Compound & Symmetry & System & Theory & Lattice constant a [Å] & Lattice constant c [Å] & Density [g/cm³] & Mean distance to the nearest neighbour [Å] & Shortest distance from Co to its first shell of neighbours [Å] & Longest distance from Co to its first shell of neighbours [Å] \\
\hline
Ti2TaNbCo8 & R3m & at 2.5 GPa & DFT (PBEsol) & 4.659 & 22.82 & 9.767 & 2.433 & 2.309 & 2.806 \\